Calculated properties

PBE0-D3(BJ)//ωB97X-D3(BJ) gives the pre-reactive complex in the gas-phase reaction of RhCl(PF3)2 with (CH3)2NNH2 forming Rh(CH3N(CH3)NH)(PF3)2 and HCl (singlet spin state) (remark: not checked against measurements) a relative enthalpy at 298 K (vs. separated reactants) of -158.8 kJ mol⁻¹.
ωB97M-V//ωB97X-D3(BJ) predicts that the reactant complex of the gas-phase ligand exchange ScCp2Cl + Al(CH3)3 → Sc(CH3)Cp2 + Al(CH3)2Cl (singlet) (remark: not checked against measurements) has a relative enthalpy at 298 K (vs. separated reactants) of -29.1 kJ mol⁻¹.
PW6B95-D3(BJ)//ωB97X-D3(BJ) gives the W(NH2)3Cl2···NH3 precursor complex on the gas-phase protolysis pathway to W(NH2)4Cl + HCl (total electron spin 1/2) (remark: not checked against measurements; strong spin-orbit coupling is left out) a relative enthalpy at 298 K (vs. separated reactants) of -66.9 kJ mol⁻¹.
r2SCAN-D4//ωB97X-D3(BJ) gives the product complex of the gas-phase ligand exchange Al(CH3)2Cl + Al(N(CH3)2)3 → Al(N(CH3)2)(CH3)2 + Al(N(CH3)2)2Cl (singlet) (remark: not checked against measurements) a relative enthalpy at 298 K (vs. separated reactants) of -242.9 kJ mol⁻¹.
r2SCAN-D4//ωB97X-D3(BJ) predicts that a ligand-transfer intermediate in the gas-phase reaction ReCl5 + AlH(CH3)2 → ReHCl4 + Al(CH3)2Cl (triplet, with both the old and the new bonds, off the path) (remark: not checked against measurements; strong spin-orbit coupling is left out) has a relative enthalpy at 298 K (vs. separated reactants) of -165.7 kJ mol⁻¹.
r2SCAN-D4//ωB97X-D3(BJ) gives the RuO(NH2)2F2···NH3 precursor complex on the gas-phase protolysis pathway to RuO(NH2)3F + HF (singlet spin state) (remark: not checked against measurements) a relative enthalpy at 298 K (vs. separated reactants) of -25.4 kJ mol⁻¹.
PW6B95-D3(BJ)//ωB97X-D3(BJ) predicts that an intermediate of the gas-phase ligand exchange Sc(Me-amd)Cp2 + AlH3 → ScHCp2 + AlH2(Me-amd) (singlet, with both the old and the new bonds; Me-amd: N,N'-dimethylacetamidinate) (remark: not checked against measurements) has a relative enthalpy at 298 K (vs. separated reactants) of -159.2 kJ mol⁻¹.
ωB97M-V//ωB97X-D3(BJ) gives the reactant complex of the gas-phase insertion RuCl2(CO)3 + SiCl2 → Ru(SiCl3)Cl(CO)3 (singlet) (remark: not checked against measurements) a relative enthalpy at 298 K (vs. separated reactants) of -143.6 kJ mol⁻¹.
ωB97M-V//ωB97X-D3(BJ) gives the product adduct Ti(CH3CH(CH3)O)3I···CH3CH(CH3)OH of the gas-phase protolysis of Ti(CH3CH(CH3)O)4 by HI (singlet spin state) (remark: not checked against measurements) a relative enthalpy at 298 K (vs. separated reactants) of -73.4 kJ mol⁻¹.
r2SCAN-D4//ωB97X-D3(BJ) gives the reactant complex of the gas-phase reaction Al(CH3CH(CH3)O)(CH3)2 + Si(NH2)(OSiH3)3 → Al(CH3CH(CH3)O)(CH3)(NH2) + Si(CH3)(OSiH3)3 (singlet; second reactant: a molecular model of an amino group on oxide; surface modeled: silicon oxynitride) (remark: not checked against measurements) a relative enthalpy at 298 K (vs. separated reactants) of -110.3 kJ mol⁻¹.
PBE0-D3(BJ)//ωB97X-D3(BJ) predicts that the exit-channel complex of the gas-phase PtHF5 + AlH3 → PtH2F4 + AlH2F ligand exchange (triplet multiplicity) (remark: not checked against measurements; a species has a lower, rearranged form; strong spin-orbit coupling is left out) has a relative enthalpy at 298 K (vs. separated reactants) of -822.7 kJ mol⁻¹.
r2SCAN-D4//ωB97X-D3(BJ) predicts that the reactant complex of the gas-phase ligand exchange MoCp(CO)2(NO) + Al(CH3)3 → Mo(CH3)(CO)2(NO) + Al(CH3)2Cp (singlet spin state) (remark: not checked against measurements) has a relative enthalpy at 298 K (vs. separated reactants) of -45.0 kJ mol⁻¹.
PW6B95-D3(BJ)//ωB97X-D3(BJ) gives the exit-channel complex of the gas-phase MoOCl3 + Al(C2H5)3 → MoO(C2H5)Cl2 + Al(C2H5)2Cl ligand exchange (total electron spin 1/2) (remark: not checked against measurements) a relative enthalpy at 298 K (vs. separated reactants) of -204.0 kJ mol⁻¹.
r2SCAN-D4//ωB97X-D3(BJ) gives the reactant complex of the gas-phase ligand exchange Cu(iPr-amd) + TiCl4 → CuCl + Ti(iPr-amd)Cl3 (singlet; iPr-amd: N,N'-diisopropylacetamidinate) (remark: not checked against measurements) a relative enthalpy at 298 K (vs. separated reactants) of -148.8 kJ mol⁻¹.
r2SCAN-D4//ωB97X-D3(BJ) predicts that the reactant complex of the gas-phase ligand exchange Co(acac)2 + SiH2I2 → Co(acac)I + SiH2IOC(CH3)(CHC(CH3)(O)) (quartet; acac: acetylacetonate) (remark: not checked against measurements) has a relative enthalpy at 298 K (vs. separated reactants) of -22.6 kJ mol⁻¹.
PW6B95-D3(BJ)//ωB97X-D3(BJ) predicts that the exit-channel complex of the gas-phase YCl3 + SiH2I2 → YCl2I + SiH2ClI ligand exchange (singlet spin state) (remark: not checked against measurements) has a relative enthalpy at 298 K (vs. separated reactants) of -78.3 kJ mol⁻¹.
PW6B95-D3(BJ)//ωB97X-D3(BJ) predicts that the post-reaction complex of the gas-phase protolysis TaH3Br2 + H2 → TaH4Br + HBr (singlet spin state) (remark: not checked against measurements) has a relative enthalpy at 298 K (vs. separated reactants) of 157.7 kJ mol⁻¹.
PBE0-D3(BJ)//ωB97X-D3(BJ) predicts that the In(NH2)F2···NH3 precursor complex on the gas-phase protolysis pathway to In(NH2)2F + HF (singlet spin state) (remark: not checked against measurements) has a relative enthalpy at 298 K (vs. separated reactants) of -112.5 kJ mol⁻¹.
ωB97M-V//ωB97X-D3(BJ) gives the product complex of the gas-phase ligand exchange Ni(Me-amd)2 + SiH2Cl2 → Ni(Me-amd)Cl + SiH2ClN(C(CH3)(NCH3))(CH3) (singlet; Me-amd: N,N'-dimethylacetamidinate) (remark: not checked against measurements; spin-contaminated) a relative enthalpy at 298 K (vs. separated reactants) of -100.2 kJ mol⁻¹.
r2SCAN-D4//ωB97X-D3(BJ) gives an intermediate of the gas-phase ligand exchange Hf(N(CH3)2)4 + Al(CH3)2Cl → Hf(N(CH3)2)3Cl + Al(N(CH3)2)(CH3)2 (total spin 0, having both the existing and the new bonds) (remark: not checked against measurements) a relative enthalpy at 298 K (vs. separated reactants) of -163.7 kJ mol⁻¹.
PBE0-D3(BJ)//ωB97X-D3(BJ) predicts that the reactant complex of the gas-phase ligand exchange Ir(Me-amd)(CO)2 + Zn(C2H5)2 → Ir(C2H5)(CO)2 + Zn(Me-amd)(C2H5) (singlet; Me-amd: N,N'-dimethylacetamidinate) (remark: not checked against measurements) has a relative enthalpy at 298 K (vs. separated reactants) of -41.7 kJ mol⁻¹.
r2SCAN-D4//ωB97X-D3(BJ) predicts that an intermediate of the gas-phase ligand exchange NiCl2 + Al(C2H5)3 → Ni(C2H5)Cl + Al(C2H5)2Cl (triplet, with both the old and the new bonds) (remark: not checked against measurements) has a relative enthalpy at 298 K (vs. separated reactants) of -172.7 kJ mol⁻¹.
ωB97M-V//ωB97X-D3(BJ) gives the MoO(CH3O)2Cl2···CH3OH precursor complex on the gas-phase protolysis pathway to MoO(CH3O)3Cl + HCl (singlet spin state) (remark: not checked against measurements) a relative enthalpy at 298 K (vs. separated reactants) of -50.1 kJ mol⁻¹.
ωB97M-V//ωB97X-D3(BJ) gives the product complex of the gas-phase protolysis Mo((CH3)3CN)2(N(CH3)2)2 + HCOOH → Mo((CH3)3CN)2(N(CH3)2)(HCOO) + HN(CH3)2 (singlet spin state) (remark: not checked against measurements) a relative enthalpy at 298 K (vs. separated reactants) of -99.9 kJ mol⁻¹.